{"formula": "4H-SiC", "sg": "P6₃mc", "case": "oxygen–magnesium defect pair (O_C–Mg_Si), 4H polytype, charge +1, spin 1/2, on the hexagonal site of C and the quasi-cubic site of Si, about C1 symmetry, nucleus: Si with 4 C at 1.85 to 1.89 Å, 1.85 Å from the atom with the most spin, the higher in isotropic coupling's size of 2 such", "xc": "DD-PBE0 on HSE06 geometries", "net spin on the atom (in its Voronoi cell) [electrons]": 0.005}
{"formula": "polar orthorhombic HfO₂", "sg": "Pca2₁", "case": "vacancy–yttrium defect pair (V_O–Y_Hf), charge +2, spin 1/2, on the O site with 3 Hf at a mean 2.10 Å, about C1 symmetry, nucleus: Y with 7 O at 2.17 to 2.82 Å, part of the defect, 2.34 Å from the atom with the most spin", "xc": "r²SCAN on HSE06 geometries", "remark": "the electron may be partly the host's own", "net spin on the atom (in its Voronoi cell) [electrons]": -0.002}